formula, space group, method, remark, result
SrCaSc4O8, F-43m, rigid-ion Morse (force field), -, volume per atom 14.0 Å^3/atom
monoclinic Mg2Zn2STe2Se, "Pm, monoclinic", DFT (PBEsol), doubtful, direction-averaged optical dielectric constant 6.547; static refractive index n(0) averaged over directions 2.559
orthorhombic BaSrZnF6, "Imm2, orthorhombic", DFT (PBEsol), -, volume per atom 15.1 Å^3/atom
rhombohedral MgIn2GeO6, "R3, rhombohedral", SevenNet-0+D3(BJ) (machine-learned potential), -, "second-order elastic constant C44 62.95 GPa; Voigt-Reuss-Hill Poisson ratio ν_VRH 0.297; speed of sound (longitudinal, polycrystalline) 6.151 km s⁻¹; transverse acoustic velocity v_T in polycrystalline form 3.303 km s⁻¹; Debye temperature from elastic constants 489.9 K"